Calculated properties

compound & symmetry & system & method & remark & result \\
\hline
orthorhombic MgSi$_{2}$O$_{5}$ & Pbam & - & DFT (r2SCAN) & - & computed band gap 5.90 eV \\
monoclinic Ba$_{2}$EuNbO$_{6}$ & C2/m & - & DFT (r2SCAN) & without scattering by spins & lattice thermal conductivity along a at 300 K by the Boltzmann equation in r2SCAN 1.38 W/(m K); lattice thermal conductivity along b at 300 K by the Boltzmann equation in r2SCAN 1.36 W/(m K); lattice thermal conductivity along c at 300 K by the Boltzmann equation in r2SCAN 1.43 W/(m K); mean lattice thermal conductivity with one isotope of each element at 300 K by the Boltzmann equation in r2SCAN 1.40 W/(m K); lattice thermal conductivity in its best direction at 300 K by the Boltzmann equation in r2SCAN 1.45 W/(m K) \\
tetragonal TbPdSb$_{2}$ & P4/nmm & - & DFT (r2SCAN) & 4f levels left out & computed band gap 0.00 eV \\
monoclinic Zr$_{5}$TaN$_{6}$ & C2/m & - & DFT (r2SCAN) & - & density 8.47 g/cm³; energy above competing phases 72 meV/atom; cohesive energy 7.21 eV/atom; states at Fermi level 0.35 per eV per atom \\
V4C3H & R-3m & - & phonons alone in r²SCAN, at 300 K & - & mean free path of electrons at 300 K in r2SCAN, with any correction for spin-orbit coupling 8.4 nm; phonon-limited resistivity at 300 K 23.61 μΩ cm \\
cubic MgAg$_{2}$Zn & Fm-3m & - & r²SCAN+rVV10 & - & plasma frequency along a 8.97 eV; plasma frequency along b 8.97 eV; plasma frequency along c 8.97 eV; highest plasma frequency of any direction 8.97 eV \\
orthorhombic iridium tetrafluoride (IrF$_{4}$) & Fdd2 & - & DFT (r2SCAN) & - & bulk modulus 42 GPa \\
hexagonal Ti$_{3}$SiN$_{2}$ & P6$_{3}$/mmc & - & r²SCAN, for the best-conducting or the mean polarisation & above a zero of ε1 at 0.37 eV that is too damped to count & energy of the lowest plasmon for the best-conducting or the mean polarisation 16.01 eV \\
tetragonal Mn$_{4}$FeGa$_{5}$(100) slab & P4/mmm & - & DFT (r2SCAN) & - & surface energy 1.55 J/m2 \\
monoclinic K$_{2}$ThS$_{3}$ & C2/m & - & r²SCAN+rVV10 & - & formation energy -1.99 eV/atom \\
MgAgAs-type TiPtGe & - & - & r²SCAN+rVV10 & - & formation energy -0.96 eV/atom \\
orthorhombic Sr$_{2}$ZnS$_{3}$ & Pnma & gap: own & MPB, on r²SCAN+rVV10 & - & shortest wavelength at which a waveguide's dispersion is anomalous 750 nm \\
KV2Te3 & P21/m & - & r²SCAN+rVV10 & the magnetic order is undecided & largest atomic moment 2.39 μB; magnetisation 0.34 T; lead of parallel spins over the best other order -49 meV per magnetic atom \\
C15 HfFe$_{2}$ & - & - & phonons alone in PBEsol, with the spins held in order, at 300 K & - & phonon-limited resistivity at 300 K 19.90 μΩ cm; phonon-limited mean free path of electrons at 300 K 6.0 nm \\
tetragonal GaOF(101) slab & P4$_{1}$2$_{1}$2 & - & DFT (r2SCAN) & - & surface energy 0.91 J/m2 \\
monoclinic DySnO$_{3}$Cl & C2/m & - & a learned potential, harmonic, on a structure that the potential relaxed and DFT didn't & - & lowest optical phonon at Γ (negative if imaginary) by a learned potential 78 cm⁻¹; highest phonon at Γ without the LO shift by a learned potential 738 cm⁻¹; lowest phonon among the waves that double the cell (negative if imaginary) by a learned potential 29 cm⁻¹; most imaginary phonon (negative, or 0 if there is none) by a learned potential 0 cm⁻¹; top of the phonon spectrum by a learned potential 747 cm⁻¹; mean phonon frequency by a learned potential 313 cm⁻¹ \\
monoclinic TaNb$_{2}$C$_{2}$(11-1) slab & C2/c & - & DFT (r2SCAN) & - & surface energy 2.58 J/m2 \\
Ti3SiO & Cmcm & - & r²SCAN with the coupling to phonons & - & Sommerfeld coefficient γ in r2SCAN 5.30 mJ/(mol K²) \\
Pd2Zn & Pnma & - & DFT (r2SCAN) & - & volume 14.3 Å³/atom \\
Nb4GaC2 & P63/mmc & - & r²SCAN, with independent particles & - & film's extinction coefficient k at 365 nm 2.60; film's refractive index n at 365 nm 2.94 \\
orthorhombic Mg$_{2}$AsN$_{3}$ & Cmc2$_{1}$ & - & r²SCAN+rVV10 & - & lattice thermal conductivity along a at 300 K by the Boltzmann equation in r2SCAN 40.21 W/(m K); lattice thermal conductivity along b at 300 K by the Boltzmann equation in r2SCAN 43.26 W/(m K); lattice thermal conductivity along c at 300 K by the Boltzmann equation in r2SCAN 51.29 W/(m K); free path beyond which half of the heat is carried at 300 K by the Boltzmann equation in r2SCAN 140.8 nm; mean lattice thermal conductivity with one isotope of each element at 300 K by the Boltzmann equation in r2SCAN 46.22 W/(m K); share of the heat-carrying phonons' scattering that is by four-phonon collisions at 300 K by the Boltzmann equation in r2SCAN 2.5 % \\
AlSiTe3 & P-31m & - & r²SCAN+rVV10 & - & lattice thermal conductivity along a at 300 K by the Boltzmann equation in r2SCAN 6.56 W/(m K); lattice thermal conductivity along b at 300 K by the Boltzmann equation in r2SCAN 6.56 W/(m K); lattice thermal conductivity along c at 300 K by the Boltzmann equation in r2SCAN 1.13 W/(m K); free path beyond which half of the heat is carried at 300 K by the Boltzmann equation in r2SCAN 53.7 nm; mean lattice thermal conductivity with one isotope of each element at 300 K by the Boltzmann equation in r2SCAN 4.90 W/(m K); share of the heat-carrying phonons' scattering that is by four-phonon collisions at 300 K by the Boltzmann equation in r2SCAN 7.0 % \\
tetragonal Ni$_{4}$Si(310) slab & I4/m & no spin & DFT (r2SCAN) & - & work function 4.89 eV \\
Sr2ScSbO6 & P21/c & (001) surface & DFT (r2SCAN) & - & surface energy 1.32 J/m2 \\
orthorhombic Ba$_{2}$Sr$_{3}$Pd(021) slab & Cmcm & - & DFT (PBEsol) & - & surface energy 0.37 J/m2 \\
NiO$_{6}$TeTi & P4$_{2}$nm, no. 102 & - & Meep, on r²SCAN+U with the gap of HSE06 & - & wire-grid extinction ratio at 248 nm 18.6 dB; wire-grid transmittance at 248 nm 54 % \\
Cu2InAlTe4 & I-4 & - & DFT (r2SCAN) & - & electron-phonon coupling λ with 0.05 holes per atom in r2SCAN 0.13; logarithmic mean energy of the phonons that couple with 0.05 holes per atom in r2SCAN 9.1 meV; superconducting temperature by anisotropic theory with 0.05 holes per atom in r2SCAN 0.0 K; superconducting temperature with 0.05 holes per atom in r2SCAN 0.0 K \\
Pd7Se2 & P21/c & - & r²SCAN, from the optical spectrum & - & plasma energy of the free electrons 2.44 eV \\
Mg2CdZnSe4 & I-42m & - & hybrid DFT (HSE06) & - & computed least direct gap 2.65 eV; computed band gap with spin-orbit coupling 2.51 eV; density 4.31 g/cm³; energy above competing phases 9 meV/atom \\
rhombohedral HgZnS$_{2}$ & R3m & - & DFT (r2SCAN) & - & volume 22.6 Å³/atom \\
cubic Ca$_{6}$ZrO$_{8}$ & Fm-3m & temperature: 300, grain: 20, mass of: O, mass: 79.0 & Boltzmann equation in r²SCAN, with O's mass set to 79 & - & mean lattice thermal conductivity at 300 K by the Boltzmann equation in r2SCAN, with one element's mass changed 5.04 W/(m K); lattice thermal conductivity in its best direction at 300 K by the Boltzmann equation in r2SCAN, with one element's mass changed 5.04 W/(m K); lattice thermal conductivity in its worst direction at 300 K by the Boltzmann equation in r2SCAN, with one element's mass changed 5.04 W/(m K); ratio of the best direction's lattice thermal conductivity to the worst's at 300 K by the Boltzmann equation in r2SCAN, with one element's mass changed 1.00; mean lattice thermal conductivity with one isotope of each element at 300 K by the Boltzmann equation in r2SCAN, with one element's mass changed 5.07 W/(m K); mean width of the phonons, as a share of their frequency, at 300 K by the Boltzmann equation in r2SCAN, with one element's mass changed 1.61 % \\
monoclinic CuMnO$_{2}$ & C2/m & - & r²SCAN+U & - & lowest optical vibration 120 cm⁻¹ \\